Computed values

the product complex of the gas-phase protolysis RuCp2 + HBr → RuCpBr + CpH (S = 0) was studied in ωB97X-D3(BJ), where its d(Ru–C) for the bond broken by the reaction equals 2.13 Å, its Mayer bond order (MBO) of the Ru–C bond cleaved during the reaction equals 2.38, its d(H–Br) for the bond broken by the reaction equals 2.56 Å, its Mayer bond order (MBO) of the H–Br bond cleaved during the reaction equals 0.00, its Ru-Br bond distance (bond that forms during the reaction) equals 2.54 Å and its MBO of the Ru–Br bond that forms in the reaction equals 0.75.

an intermediate of the gas-phase protolysis Ru(CH3)Cp(CO)2 + CH3CH2OH → Ru(CH3CH2O)Cp(CO)2 + CH4 (singlet, in which the incoming O or N is bound to a CO's carbon, off the path) was studied in ωB97X-D3(BJ), where its d(Ru–C) for the bond broken by the reaction equals 2.58 Å, its Mayer bond order (MBO) of the Ru–C bond cleaved during the reaction equals 0.25, its d(H–O) for the bond broken by the reaction equals 2.95 Å, its Mayer bond order (MBO) of the H–O bond cleaved during the reaction equals 0.00, its Ru-O bond distance (bond that forms during the reaction) equals 2.88 Å and its MBO of the Ru–O bond that forms in the reaction equals 0.00.